Simulation summary

We ran r²SCAN on a (0001)-oriented film of HfSi2 (about 11 Å thick) and found that its mean density of states in a window of roughly ±0.2 eV centred on EF is 0.361 states/eV per atom. When the (001) surface of Pd8GaGe2 (Immm) (5.8 Å film) is calculated with r²SCAN, the mean density of states in a window of roughly ±0.2 eV centred on EF is 0.476 states/eV per atom. When the (11-20) surface of Sr6Pt2Au (P-31m) (11.1 Å film) is calculated with PBEsol (remark: doubtful), the mean density of states in a window of roughly ±0.2 eV centred on EF is 0.547 states/eV per atom. When a (010)-oriented surface of orthorhombic V2Pt3Pd (Cmmm) (11.4 Å film) is calculated with HSE06, the mean density of states in a window of roughly ±0.2 eV centred on EF is 0.471 states/eV per atom, the spin polarisation near the Fermi level is 42.42 % and the maximum spin magnetic moment on a single atom is 2.284 μB. When a (110)-oriented film of Ca3Mg2Al (about 11 Å thick, with La for the outermost Ca) is calculated with r²SCAN, the mean density of states in a window of roughly ±0.2 eV centred on EF is 0.819 states/eV per atom. We ran PBEsol on the (11-20) surface of Zr3NbGa2C2 (P3m1) (4.9 Å film) and found that its mean density of states in a window of roughly ±0.2 eV centred on EF is 0.692 states/eV per atom. When tetragonal ZrFeNiSi2 (I-4m2) is calculated with PBEsol, the mean density of states in a window of roughly ±0.2 eV centred on EF is 0.594 states/eV per atom, the GH is 108.9 GPa, the Young's modulus (Voigt–Reuss–Hill average) is 275.3 GPa, the elastic stiffness c11 is 309.1 GPa, the elastic stiffness c12 is 131.9 GPa and the elastic stiffness c13 is 133.7 GPa. When a (110)-oriented surface of tetragonal Fe2Co3Pt5 (P4/mmm) (7.6 Å film) is calculated with r²SCAN, the mean density of states in a window of roughly ±0.2 eV centred on EF is 0.768 states/eV per atom, the spin polarisation near the Fermi level is -56.45 % and the maximum spin magnetic moment on a single atom is 3.425 μB.